| crystal | system | theory | remark | result |
|---|---|---|---|---|
| an O vacancy near the interface of amorphous HfO2 on amorphous InGaZnO4 | 6.7 Å into the amorphous InGaZnO4 from interface 2, total charge 0, reaction: the O vacancy + H2 → 2 H on its cations | r2SCAN+rVV10 + transition-state theory with a kT/h prefactor | one path at one site in one model; may include a change elsewhere in the stack; the reactants have a lower arrangement; not checked against measurements | log10(k<sub>f</sub>/s⁻¹) with zero-point energy correction at 125 °C 4.3; log10(k<sub>f</sub>/s⁻¹) with zero-point energy correction at 400 °C 8.1 |
| regular Al-O bonding site near the all-amorphous interface of ZrO<sub>2</sub> on Al<sub>2</sub>O<sub>3</sub> | 1.0 Å into the amorphous Al2O3 from interface 1, total charge 0, reaction: Al-O + H2 → Al-H + H-O | RPBE + transition-state theory with a kT/h prefactor | one path at one site in one model; not checked against measurements | log10(k<sub>f</sub>/s⁻¹) with zero-point energy correction at 125 °C 7.3; log10(k<sub>f</sub>/s⁻¹) with zero-point energy correction at 400 °C 9.8; log10 k_−1 (k_−1 in s⁻¹, reverse step, ZPE-corrected) at 125 °C 9.5; log10 k_−1 (k_−1 in s⁻¹, reverse step, ZPE-corrected) at 400 °C 11.1 |